formula & case & functional & remark & shortest distance from the molecule's W to an inhibitor's H [Å] & z-position of the precursor W relative to the top heavy atom of the undisturbed layer [Å] & Bader charge of the adsorbate [e] \\
\hline
TiN (100), bare & WOCl4 adsorbed on a full inhibitor layer of aniline (bound by aniline → C6H6N* + ½ H2; 4.5 per nm²), 1.78 nm² periodic slab model & r2SCAN+rVV10 & the adsorbed precursor is ionized, so this holds only at about one per cell & 3.14 & 2.7 & -0.58 \\